Computed values

We ran rev-vdW-DF2 on the reaction Ti(N(CH3)2)3(Cp)* → Ti(N(CH3)2)2(Cp)* + N(CH3)2* on Si-terminated C54-TiSi2(111) precovered with 2.8 (Cp) per nm² (1.82 nm² cell) (remark: this method missed its lab check on clean surfaces' barriers; it binds differently on the clean surface) and found that its energy of the transition state less that on the clean surface, both relative to the gas is 1.22 eV.
When the H3PO4-aided aqueous reaction of water with the SiCN model cluster SiF3-N(CH3)SiH3 that breaks the Si–N bond (3 extra explicit H2O, [etchant] = 1 M, associative pathway) is calculated with PBE0-D3(BJ)/SMD//B3LYP-D4 (remark: this method missed its lab check; no saddle was found, so a constrained structure stands in for it), the Gibbs energy of the fifth transition state relative to the separated reactants (Si-N breaks, 25 °C) is 1.8 kJ/mol.